DFT results

| compound | symmetry | system | functional | energy above the competing-phase mixture (RPBE) [meV per atom] |
|---|---|---|---|---|
| Sc6FePd2 | P-62m | compare: mixture | RPBE against the same mixture | 53 |
| Ta2Au6Al | C2/m | compare: mixture | RPBE against the same mixture relaxed again | 35 |
| Cs11Sb3O13 | P1 | compare: mixture | RPBE against the same mixture relaxed again | 13 |
| Hf2GeSi3 | Pmmn | compare: mixture | RPBE against the same mixture | 24 |
| SrBeSi | P63/mmc | compare: mixture | RPBE against the same mixture relaxed again | 46 |
| Sc2HfIr | Cmcm | compare: mixture | RPBE against the same mixture relaxed again | 88 |
| SrY2Zr6N9 | C2/m | compare: mixture | RPBE against the same mixture relaxed again | 21 |
| MnIrSi2 | Fm-3m | compare: mixture | RPBE against the same mixture relaxed again | 98 |
| RbMoO3 | Pm-3m | compare: mixture | RPBE against the same mixture relaxed again | 253 |
| Mn3WN4 | Pmn21 | compare: mixture | RPBE against the same mixture relaxed again | -47 |
| YIrSi | Pnma | compare: mixture | RPBE against the same mixture relaxed again | -24 |
| LaCo3Ni2 | P6/mmm | compare: mixture | RPBE against the same mixture relaxed again | 58 |
| Fe7Co11 | Cmmm | compare: mixture | RPBE against the same mixture relaxed again | 36 |
| Hf2AlN MAX phase | - | compare: mixture | RPBE against the same mixture relaxed again | 9 |
| Zr2MoAl3 | P63/mmc | compare: mixture | RPBE against the same mixture relaxed again | 41 |
| W4Mo4Re3Si22 | C2/m | compare: mixture | RPBE against the same mixture relaxed again | 30 |